First-principles data

1. YCu4Al8 (I4/mmm, tetragonal): r2SCAN meta-GGA energy released on F2 uptake 10.71 eV per molecule, relative mass taken up as F2 in the first step 10.2 %
2. Ti5In2Sb (I4/mmm, tetragonal): r²SCAN+rVV10 (remark: the crystal is unstable) energy released on F2 uptake 9.91 eV per molecule